Simulation summary

Within r2SCAN+rVV10, a single Cu adatom on Mo(110) with Au in a quarter of its top layer (remark: the added element's arrangement is assumed) is found to have a nearest Mo neighbor distance at the minimum-energy binding site of 2.53 Å, a Δz from the clean surface's topmost atom, at the most stable binding site of 1.46 Å, a QTAIM (Bader) charge at the minimum-energy site of -0.18 e and a size of the adatom's Hirshfeld spin moment at its lowest-energy binding site of 0.00 Bohr magnetons.